When non-polar orthorhombic (Pbcn) HfO2 with Si on 6.25% of the cation sites and Ce on 6.25% of the cation sites (stress-free, one quasi-random Hf28Si2Ce2O64 cell) is calculated with r2SCAN+rVV10, the effective coordination number of Si is 5.2, the mean bond length of Si is 1.795 Å, the effective coordination number of Hf is 5.7, the mean bond length of Hf is 2.078 Å, the effective coordination number of Ce is 6.2 and the mean bond length of Ce is 2.242 Å.